Within r2SCAN+rVV10, Sn4SbSe3 (I4/mmm) is found to have a spectral extent of optical hyperbolicity of 0.00 eV and an interband ε_2 averaged over 800–2500 nm of 40.
TiV2O6 (C2/m) was studied in r2SCAN+U, where its n-type DOS effective mass equals 8.2 m_e, its effective density of states for electrons at T = 300 K equals 5.9e+20 per cm³, its energy separation to the next conduction band of the same spin equals 0.00 eV, its effective mass of a hole (m*_h) equals 6.0 m_e, its hole DOS mass m_dh equals 11 m_e and its effective valence band density of states (300 K) equals 9.5e+20 per cm³.
Within r2SCAN+U+rVV10, KAgVBr6 (C2) is found to have a volume of 31.2 Å^3/atom.
Within r²SCAN, KNa2CrH6 (P2_1/c) is found to have a magnetic moment per atom of 0.30 Bohr magnetons per atom.